amorphous oxide of Ga and Zn in the atomic ratio 2:1, Ga atom (bonded to 4 O; 3.86 Å from the defect) at an O vacancy with two H 3.4 and 5.8 Å away (charge +2; as one H on metal and a hydroxyl; the missing O was bonded to 2 Ga and 1 Zn; the metals nearest to the vacant site are Ga at 1.7 Å, Ga at 2.0 Å, Zn at 2.2 Å, Ga at 3.3 Å and Zn at 3.4 Å) by HSE06 on r2SCAN geometries (remark: such values missed their lab check; a learned potential made the glass; includes a lasting rearrangement of the glass) → ⁷¹Ga quadrupole coupling constant (C_Q) 22.5 MHz
fluorinated m-HfO2 (001) slab, 7.6 bridging F/nm², then 5.7/nm² O each exchanged for 2 F, recoil ejection of HfF from the surface, kick along the outward normal to the group HfF as a whole, which has 2 Hf-O and 5 Hf-F bonds to the surface and whose Hf lies 1.61 Å below the highest atom, 1.06 nm² cell at 0 K by RPBE on r2SCAN geometries (remark: not checked against measurements) → energy to remove a neutral HfF fragment to infinity without any relaxation 18.40 eV
single In adatom at a close-packed step on the Rh(100) surface by transition-state theory on PBEsol (remark: the same calculation in r2SCAN+rVV10 missed its lab check on barriers) → intralayer hop rate per path on the terrace, 25 °C 1100 s⁻¹, intralayer hop rate per path on the terrace, 100 °C 87000 s⁻¹, intralayer hop rate per path on the terrace, 250 °C 1.3e+07 s⁻¹, intralayer hop rate per path on the terrace, 400 °C 2.1e+08 s⁻¹
reaction 3 AlH3(N(CH3)3)(g) + IrF6(g) → Ir(s) + 3 AlHF2(g) + 3 N(CH3)3(g) + 3 H2(g) by optB88-vdW//rev-vdW-DF2 (remark: this method missed its lab check, putting depositions too far uphill) → ΔE_rxn (electronic) -12.39 eV, reaction free energy at 200 °C with each gas at 1 bar -16.06 eV, reaction free energy at 300 °C with each gas at 1 bar -16.77 eV, reaction free energy at 400 °C with each gas at 1 bar -17.47 eV
Zn impurity at the bcc W Σ5 (310)[001] symmetric tilt GB, substituting for W, 3.15 solute atoms per nm² by DFT-r2SCAN → min. Zn-W interatomic distance, d_min 2.56 Å, q_Bader(Zn solute) -0.19 e, expansion normal to the boundary relative to the clean boundary -0.08 Å
α-Al2O3, La–Si defect pair (La_Al–Si_Al), charge -1, atom: Si with 3 O at 1.69 to 1.72 Å, part of the defect by r2SCAN ΔSCF (remark: such values missed their lab check; the frozen core may make Si's shifts 10 to 20% too large) → Si 2p core-level binding energy shift relative to substitutional Si on the Al site in charge state +1 -3.63 eV, Si 2p initial-state CLS vs. Si_Al (q = +1) -3.55 eV, final-state component of the Si 2p CLS (vs. Si_Al with q = +1) -0.08 eV
amorphous oxide of Ga and Zn in the atomic ratio 1:1, O atom (bonded to 1 Ga and 2 Zn at 1.86 to 2.04 Å), defect-free, quenched sample 4 by r2SCAN with semicore states (remark: such values missed their lab check; a learned potential made the glass) → C_Q(¹⁷O) 4.30 MHz
CH3CH2I adsorbed on Ru(0001) precovered with 4.9 I per nm², 1.02 nm² cell by RPBE//rev-vdW-DF2 (remark: the same calculation in rev-vdW-DF2 missed its lab check on clean surfaces) → adsorption energy E_ads (negative = bound) 0.41 eV, ΔE_ads relative to the clean surface (positive = weaker adsorption) 0.86 eV
amorphous SiO2 with 4.1 OH/nm², band of the antisymmetric deformation of CH3 bonded to C (mixed with the antisymmetric deformation of CH3 bonded to N; scissor of CH2 bonded to C and N; 5 modes per cell) at the reacting site before the step (O)2Hf(NEtMe)2* + H2O → (O)2Hf(NEtMe)(OH)* + HNEtMe (earlier: Hf(NEtMe)4 binds at O-H and loses NEtMe as HNEtMe, then the grafted group loses NEtMe as HNEtMe to another O-H), 1.5 nm² cell by rev-vdW-DF2 (remark: such values missed their lab check in r2SCAN+rVV10; one small patch, and a learned potential made the glass) → intensity-weighted mean harmonic frequency 1444 1/cm
TiC (space group Fm-3m, #225), Sb at the Ti position (Sb_Ti) by DFT-r2SCAN → Bader charge on Sb 2.02 e, Sb magnetic moment 0 μ_B, closest Sb-C contact 2.21 Å
β-phase Si3N4(0001) at coverages of 6.0 NH2 nm⁻² and 6.0 NH nm⁻², reaction N-H* + As(NMe2)3 → N-As(NMe2)2* + HNMe2 (first ligand exchange), 1.50 nm² cell by r2SCAN+rVV10 (remark: not checked against measurements; includes a rearrangement after desorption) → gaseous product desorption energy -1.02 eV
ordered Hf0.5Zr0.5O2 (space group Pc, #7), Cr at the Hf position (Cr_Hf), net spin 2 μB at charge 0 and 3 μB at charge -1 by HISS (remark: the host also self-traps holes; such barriers missed their lab check, and real ones can be far lower) → classical h⁺ capture barrier (CCD curve crossing, q_initial = -1) 0.08 eV, hole capture barrier from Marcus theory (initial charge state -1) 0.03 eV
TaN (space group P-62m, #189), vacancy-assisted vanadium migration, on Ta's site, paired with a vacancy of Ta by DFT-r2SCAN → Bader charge on V in the most stable configuration 1.24 e, μ(V) in the lowest-energy state 0 μ_B, ΔV_rel (ground state) -6.8 Å³, shortest V–N interatomic distance in the most stable configuration 1.96 Å
diffusion of the Al self-interstitial along the coincidence interface of IrAl(110) with O-terminated α-quartz SiO2(0001), matched at 10:6 surface cells, rotated by 0°, SiO2 strained by 1.4% and -0.6% by DFT-PBEsol (remark: the same calculation in r2SCAN missed its lab check; an idealized interface) → ΔE_seg (reference: same defect in bulk IrAl, negative = segregation favored) -10.18 eV
rock salt AlN with P on 8.33% of the anion sites, stress-free, Al48P4N44 cell by DFT-PBEsol (remark: not checked against measurements) → a-axis lattice constant 4.156 Å
Sc–O bond cleavage in ScF2(H2O)-OSc(OH)2(H2O) (a cluster model of Sc2O3) by H3PO4 in aqueous solution, 3 further explicit waters, etchant at 1 mol/L, a path on which the metal first binds the new group by ωB97M-V/SMD//B3LYP-D4 (remark: this method missed its lab check; includes the metal's uptake of water; the metal may hold too few waters; forms with a further bridge, which can be much lower, were left out) → Gibbs free energy of the reactant complex relative to the separated reactants at 25 °C -122.0 kJ/mol, ΔG‡(TS1) vs. separated reactants (Sc–O formation, 25 °C) -110.8 kJ/mol, ΔG of the first intermediate (bond unbroken, new non-aqua ligand on the metal) vs. separated reactants at 25 °C -161.6 kJ/mol, Gibbs free energy of the second intermediate (bond intact, new non-water ligand on the metal) relative to the separated reactants at 25 °C -129.1 kJ/mol, ΔG(TS3, Sc–O cleavage) vs. separated reactants at 25 °C -115.3 kJ/mol, Gibbs free energy of the product complex relative to the separated reactants at 25 °C -123.0 kJ/mol
dissociation of adsorbed MoF5 into adsorbed MoF4 and F on CO-precovered Mo(110) (10.7 CO per nm²), 1.12 nm² cell by harmonic transition-state theory on RPBE//rev-vdW-DF2 (remark: any barrier to entering the layer is left out; may be too fast, as any rise to the separated fragments isn't counted) → common logarithm of the reaction probability per surface collision from the gas phase at 300 °C, layer blocking not included -15.2
amorphous In-Ga-Zn oxide (In:Ga:Zn = 1:4:1), Ga atom (bonded to 4 O at 1.82 to 1.89 Å) (the higher in coupling of 2 such), defect-free, quenched sample 6 by r2SCAN with semicore states (remark: such values missed their lab check; a learned potential made the glass) → ⁷¹Ga quadrupole coupling constant (C_Q) -18.4 MHz
wurtzite GaN, As–F defect pair (As_N–F_N), net spin 1 μB at charge +1 and 0 μB at charge 0 by DFT-r2SCAN (remark: one charge is never the lowest (negative U); such energies were too low in their lab check) → Franck-Condon photoionization energy for electron release from charge 0 1.82 eV, vertical emission energy for radiative hole capture at charge state 0 0.54 eV
Ge(111)-H surface, reaction GeCl4(g) + H* → GeCl3* + HCl(g) (exchange with a surface group; the two bonds swap partners) at a surface Ge atom, 1.25 nm² cell by HSE06-D3(BJ)//r2SCAN+rVV10 (remark: not checked against measurements) → net reaction energy including product desorption, from separated reactants to separated products -0.67 eV
ordered Mg0.25Zn0.75Se (space group P-43m, #215), W at the Zn position (W_Zn), an ordered alloy by DFT-r2SCAN (remark: the spin is unsure; this charge state isn't settled) → μ_W in the PAW sphere at defect charge state q = +2 1.61 μ_B, μ_W in the PAW sphere at defect charge state q = -1 3.43 μ_B
F/Pd(111) with 15.3 F atoms nm⁻² adsorbed on the originally clean surface, 0.79 nm² cell by r2SCAN+rVV10 (remark: a rebuilt layer, which a real surface needn't reach; its electronic state is in doubt; r2SCAN+rVV10's magnetism here may be an artefact; this method missed its lab check on level shifts) → vacuum level relative to the Fermi level 6.71 eV, shift in work function (ΔΦ) caused by the surface modification 1.45 eV
GaInZnO4 (space group R3m, #160), interstitial As (As_i), ordered model, charge +3, no free-carrier scattering, 1e20 defects/cm³ by PBEsol (partly with r2SCAN force constants) + T-matrix and Boltzmann transport (remark: the same calculation in r2SCAN missed its lab check on dopants that give free carriers; the defect's scattering is probably a little low; the real, disordered material conducts heat much less well; rough, as an atom is too loosely held to be harmonic) → average rate of phonon scattering by defects at 0.5 THz from bond-stiffness changes alone 0.65 ns⁻¹, average rate of phonon scattering by defects at 1 THz from bond-stiffness changes alone 130 ns⁻¹, average rate of phonon scattering by defects at 1.5 THz from bond-stiffness changes alone 62 ns⁻¹, average rate of phonon scattering by defects at 2 THz from bond-stiffness changes alone 120 ns⁻¹, average rate of phonon scattering by defects at 3 THz from bond-stiffness changes alone 150 ns⁻¹, average rate of phonon scattering by defects at 4 THz from bond-stiffness changes alone 140 ns⁻¹
amorphous oxide of In and Zn in the atomic ratio 5:1, In atom (bonded to 6 O at 2.09 to 2.61 Å), defect-free, quenched sample 3 by LAK on r2SCAN geometries (remark: such values missed their lab check, which had only other elements; a learned potential made the glass) → QCC C_Q for In-115 -254 MHz
In-Ga-Zn oxide (amorphous, 1:2:1 metal atomic ratio), Zn atom (with a share of the trapped electrons; neighbours O at 1.94, 1.97 and 2.04 Å; nearest metal In at 2.66 Å; 1.74 Å from the defect) at an O vacancy (charge 0; the missing O was bonded to 2 In, 1 Ga and 1 Zn; nearest metals Zn at 1.7 Å, In at 2.1 Å, In at 2.1 Å, Ga at 2.5 Å and In at 3.3 Å) by DFT-r2SCAN (remark: a learned potential made the glass) → excess s-electron population in the atomic sphere over that of the same atom in the absence of the defect 0.05
clean Ni(111), ordered monolayer of the alcohol C8H18O (R-OH → RO* + ½ H2, R = octyl), 5.5 molecules per nm², 2 per cell by rev-vdW-DF2 (remark: not checked against measurements; uncertain by about 0.2 μB) → change in spin moment of the ferromagnetic slab upon adsorption 0.1 μB per molecule
bare TiO2 anatase (101) surface, C atom (bonded to 3 H and C; one of 4 alike) of intact adsorbed SiH3(NiPr2), coverage 0.86 per nm² by r2SCAN on r2SCAN+rVV10 geometries → Bader charge on C in the ground state 0.03 e, final-state partial charge on C from Bader analysis, including the charge of the core hole -1.09 e, extra electrons in the adsorbate's Bader volumes with the core hole relative to the ground state (overestimate of charge transfer) 0.07, CLS_max − CLS_min for C 1s over like atoms (initial state) 0.32 eV
amorphous oxide of In and Zn in the atomic ratio 1:3, O atom (neighbours Zn at 1.93 Å (which has 4 O), Zn at 1.94 Å (4 O), Zn at 1.94 Å (4 O), In at 2.26 Å (6 O)), defect-free, quenched sample 5, 1 eV broadening, energy scale calibrated to ZnO's measured peak by r2SCAN with a full core hole (remark: not checked against measurements; a learned potential made the glass) → O K-edge absorption cross section at the 1st of 3 peaks 0.88 Mb, O K-edge absorption cross section at the 2nd of 3 peaks 0.93 Mb, O K-edge XANES peak cross-section (peak 3 of 3) 0.55 Mb
Zr(CH3NCH2)(N(CH3)2)3 adsorbed on Al-terminated D023-ZrAl3(110) by rev-vdW-DF2 → Bader net charge Q_ads -1.45 e, work-function difference between the surface with and without the adsorbate, one adsorbate per 2.45 nm² -0.75 eV, highest adsorbate normal-mode frequency (harmonic approximation) 3046 1/cm
ordered Mg0.75Cd0.25Te (space group P-43m, #215), interstitial K (K_i), an ordered alloy by r2SCAN+rVV10 with HSE06 band edges (remark: the carriers may be the host's own; a lower state may be missing; a further charge may be stable) → single stable charge state of the dopant 1 e
F/AlN(0001) at θ = 0.75 F per surface Al, C atom (in CH3; bonded to 3 H, and to Al of the surface) of reacted InMe3 (split into C2H6In (on Al and F) and CH3 (on Al)), coverage 1.00 per nm² by PBEsol ΔSCF on r2SCAN+rVV10 geometries (remark: not checked against measurements; the slab has an unscreened polarization field; other products may be lower) → C 1s core-level shift (CLS) referenced to C with 3 H and one In as bonded neighbors in the free TMIn molecule -0.78 eV
beta-Ga2O3 (space group C2/m, #12), Na at the Ga position (Na_Ga), on the Ga site with 6 O neighbours at a mean 2.00 Å, net spin 2 μB at charge +2 and 1 μB at charge +1 by DFT-r2SCAN (remark: one charge would lose its carrier to a band; the host also self-traps holes; such energies were too low in their lab check) → vertical absorption energy for exciting a valence band electron to the defect at charge +2 0.59 eV